DFT results

crystal & case & functional & remark & result \\
\hline
amorphous In-Ga-Zn oxide (In:Ga:Zn = 4:1:1) & In atom (bonded to 6 O; to 5 O without the defect; 3.92 Å from the defect) at an O vacancy holding one H (charge -1; as H on metal; the missing O was bonded to 4 In; nearest metals In at 1.9 Å, In at 1.9 Å, In at 2.2 Å, In at 2.7 Å and In at 3.9 Å) & LAK on r2SCAN geometries & such values missed their lab check, which had only other elements; a learned potential made the glass; it may ionize in a larger cell; metals trap two of the electrons, and in HSE06 such forms are almost never as stable as charge +1 & indium-115 quadrupolar coupling C_Q -198 MHz \\
a-In–Ga–Zn–O with cation ratio In:Ga:Zn = 2:3:1 & In atom (bonded to 7 O at 2.12 to 2.52 Å), defect-free, quenched sample 8 & LAK on r2SCAN geometries & such values missed their lab check, which had only other elements; a learned potential made the glass & indium-115 quadrupolar coupling C_Q 144 MHz \\
amorphous In-Ga oxide (In:Ga = 2:1) & In atom (with a share of the trapped electrons; neighbours O at 2.12, 2.19, 2.26, 2.45 and 2.65 Å; nearest metal Ga at 2.79 Å; 1.64 Å from the defect) at an O vacancy (charge 0; the missing O was bonded to 2 In and 1 Ga; nearest metals In at 1.6 Å, Ga at 1.7 Å, In at 2.6 Å, In at 3.3 Å and In at 3.6 Å) & HSE06 on r2SCAN geometries & such values missed their lab check, which had only other elements; a learned potential made the glass & indium-115 quadrupolar coupling C_Q 278 MHz; η (EFG) 0.06 \\
amorphous In-Ga-Zn oxide (In:Ga:Zn = 2:1:3) & In atom (bonded to 6 O at 2.13 to 2.36 Å), defect-free, quenched sample 3 & r2SCAN with semicore states & such values missed their lab check, which had only other elements; a learned potential made the glass; the sign means little, as η is near 1 & indium-115 quadrupolar coupling C_Q -123 MHz \\
amorphous In-Zn oxide (In:Zn = 2:1) & In atom (bonded to 5 O at 2.09 to 2.18 Å), defect-free, quenched sample 3 & r2SCAN with semicore states & such values missed their lab check, which had only other elements; a learned potential made the glass & indium-115 quadrupolar coupling C_Q -153 MHz \\
amorphous ternary oxide containing indium and gallium in a mole ratio of 1 to 2 & In atom (bonded to 6 O at 2.11 to 2.29 Å), defect-free, quenched sample 7 & r2SCAN with semicore states & such values missed their lab check, which had only other elements; a learned potential made the glass & indium-115 quadrupolar coupling C_Q 120 MHz \\
amorphous ternary oxide containing indium and gallium in a mole ratio of 3 to 1 & In atom (bonded to 6 O; 3.94 Å from the defect) at an O vacancy (charge +2; the missing O was bonded to 3 In and 1 Ga; nearest metals In at 2.1 Å, In at 2.2 Å, In at 2.6 Å, Ga at 2.6 Å and In at 3.6 Å) & DFT-r2SCAN & such values missed their lab check, which had only other elements; a learned potential made the glass & indium-115 quadrupolar coupling C_Q -233 MHz; η (EFG) 0.54 \\
a-InGaZnO$_{4}$ model prepared by cooling at 3 K/ps & In atom (with a share of the trapped electrons; neighbours O at 2.07, 2.14, 2.20, 2.28 and 2.43 Å; nearest metal In at 2.85 Å; 1.89 Å from the defect) at an O vacancy with one H 2.9 Å away (charge -1; as H on metal; the missing O was bonded to 3 In; the metals nearest to the vacant site are In at 1.9 Å, In at 1.9 Å, In at 2.0 Å, Zn at 2.9 Å and Ga at 3.5 Å) & HSE06 on r2SCAN geometries & such values missed their lab check, which had only other elements; a learned potential made the glass; metals trap two of the electrons, and in HSE06 such forms are almost never as stable as charge +1; includes a lasting rearrangement of the glass; the sign means little, as η is near 1 & indium-115 quadrupolar coupling C_Q 125 MHz; η (EFG) 0.97 \\